{"formula": "ZnAuMn₂", "sg": "P4/mmm, #123", "case": "uniaxial [001] strain of -2.25%", "xc": "CHGNet 0.3.0 (machine-learned potential)", "total energy per atom referenced to zero strain [meV atom⁻¹]": 1.389, "applied uniaxial stress (σ > 0 for tension) [GPa]": -1.407}
{"formula": "Sc2Ni2Al", "sg": "P4/mbm", "xc": "GGA-PBE", "a [Å]": 6.944, "length of lattice vector c [Å]": 3.353}